Simulation summary

Crystal; Symmetry; Method; Result
CsLaIr4Ge4; P4/nmm; DFT (r2SCAN); "density ρ 10.03 g/cm^3; E_coh per atom 5.46 eV atom⁻¹; density of states at the Fermi energy 0.389 per eV per atom"
VWO5; P4/n, tetragonal; r2SCAN+U+rVV10; density ρ 5.80 g/cm^3
LiCuCdGeSe2S2; Pmn2_1, orthorhombic; r2SCAN+rVV10; "density ρ 4.50 g/cm^3; decomposition energy ΔE_d (compound minus competing phases) 51 meV/atom; E_coh per atom 3.49 eV atom⁻¹; density of states at the Fermi energy 0.07 per eV per atom"
Hf3Te2; I4/mmm; optB86b-vdW; "density ρ 10.75 g/cm^3; decomposition energy ΔE_d (compound minus competing phases) -13 meV/atom; density of states at the Fermi energy 0.46 per eV per atom"
Nb4Pt4In3Ga; P-43m, cubic; DFT-PBEsol; "density ρ 11.18 g/cm^3; decomposition energy ΔE_d (compound minus competing phases) 88 meV/atom"
NiIrSb; P63/mmc; DFT (r2SCAN); "density ρ 13.85 g/cm^3; decomposition energy ΔE_d (compound minus competing phases) 331 meV/atom; E_coh per atom 4.64 eV atom⁻¹; density of states at the Fermi energy 0.74 per eV per atom"
CrZr15O6N18; R3; DFT (r2SCAN); "density ρ 5.69 g/cm^3; decomposition energy ΔE_d (compound minus competing phases) 88 meV/atom; E_coh per atom 6.88 eV atom⁻¹"
KNbTeO6; P4_1, tetragonal; DFT (r2SCAN); "density ρ 4.33 g/cm^3; decomposition energy ΔE_d (compound minus competing phases) -61 meV/atom; E_coh per atom 4.99 eV atom⁻¹"
Cs2NiPt3Ge4; C222, orthorhombic; DFT-PBEsol; "density ρ 8.43 g/cm^3; decomposition energy ΔE_d (compound minus competing phases) 29 meV/atom; density of states at the Fermi energy 0.40 per eV per atom"
Zr2SnO2; I4/mmm, tetragonal; DFT (r2SCAN); "density ρ 6.93 g/cm^3; decomposition energy ΔE_d (compound minus competing phases) 136 meV/atom; E_coh per atom 6.41 eV atom⁻¹; density of states at the Fermi energy 0.43 per eV per atom"
TaNbMoBAs; Cmcm, orthorhombic; r2SCAN+rVV10; "density ρ 10.39 g/cm^3; decomposition energy ΔE_d (compound minus competing phases) 145 meV/atom; E_coh per atom 6.63 eV atom⁻¹; density of states at the Fermi energy 0.24 per eV per atom"
RbAcS2; R-3m, rhombohedral; r2SCAN+rVV10; "density ρ 4.81 g/cm^3; decomposition energy ΔE_d (compound minus competing phases) -126 meV/atom; E_coh per atom 4.89 eV atom⁻¹"